[r²SCAN] RbTe (P-62m), P substituting for Te (site 2 of 2), 1 in 18 (remark: doubtful: the moment doesn't fit the electron count, so bands are partly filled on this k-mesh): net spin magnetization integrated over the cell = 2 μ_B, maximum site-projected spin moment = 0.718 μ_B
[WC] scheelite LuVO4, lutetium-site calcium, 1-in-4 replacement: net spin magnetization integrated over the cell = 0.977 μ_B, maximum site-projected spin moment = 0.108 μ_B